First-principles data

KTlI2 (potassium thallium iodide) [R-3m]; N12; harmonic mean of the directional hole effective masses 1.197 m₀